{"formula": "YCo2Ga2", "sg": "I4/mmm", "xc": "r²SCAN", "lowest zone-center optical phonon frequency (negative if imaginary) [cm-1]": 109.5}
{"formula": "HfTa3Si2", "sg": "Fmm2", "xc": "PET-OMAD-S (machine-learned potential)", "lowest zone-center optical phonon frequency (negative if imaginary) [cm-1]": 95.04}
{"formula": "Pb4SSeTe2", "sg": "Cm", "xc": "PET-OMAD-S (machine-learned potential)", "lowest zone-center optical phonon frequency (negative if imaginary) [cm-1]": 27.01}
{"formula": "Ga4AlSb5", "sg": "I-4m2", "xc": "PBEsol", "lowest zone-center optical phonon frequency (negative if imaginary) [cm-1]": 43.51}